formula	symmetry	method	result
rhombohedral SnHgSTe	#160	DFT (PBE)	mass density 5.448 g cm⁻³; mean nearest-neighbor separation 2.750 Å; lattice parameter a 4.270 Å; unit-cell parameter c 27.74 Å; ⟨dNN⟩ (Sn site, 4-fold coordination) 3.172 Å
rhombohedral HfCrCN	#160	DFT (PBE)	mass density 9.976 g cm⁻³; mean nearest-neighbor separation 2.159 Å; lattice parameter a 3.162 Å; unit-cell parameter c 14.79 Å; ⟨dNN⟩ (Cr site, 6-fold coordination) 2.158 Å